{"compound": "ZrO₂ (polar orthorhombic, No. 29) doped with Ga and Ta on 12.5% and 12.5% of the cation sites respectively", "system": "stress-free, one quasi-random Zr24Ga4Ta4O64 cell", "method": "r²SCAN+rVV10", "volume/cation [Å^3]": 33.34, "mean polar displacement of the anions from their fluorite sites [Å]": 0.218}
{"compound": "monoclinic InGaZnO₄", "space_group": "No. 10", "system": "Zn-site Li, with its cations ordered, in its lowest form at each charge", "method": "r2SCAN", "remark": "not checked against measurements", "lowest principal value of the force dipole tensor at defect charge q = -1, Fermi level at the top of the valence band (positive when it dilates the crystal) [eV]": -6.9, "elastic dipole P_mid (intermediate eigenvalue, positive for outward expansion of the crystal), charge -1, EF = VBM [eV]": -2.4, "largest eigenvalue of the defect force-dipole tensor at charge -1, with the Fermi level at the valence band edge (positive when the defect expands the lattice) [eV]": -1.3}